Computed values

| compound | symmetry | system | functional | result |
|---|---|---|---|---|
| ordered In0.5Ga0.5P0.5As0.5 | Cm | +3% uniaxial strain along [001], other dimensions held | DFT (r2SCAN) | mean distance to the nearest neighbour 2.465 Å; shortest distance from In to its first shell of neighbours 2.540 Å; longest distance from In to its first shell of neighbours 2.650 Å |
| CdLi4N2 | C2/m | +2.4% biaxial strain in the (0001) plane, other dimensions held | HSE06+BSE | binding energy of the lowest direct exciton 0.268 eV |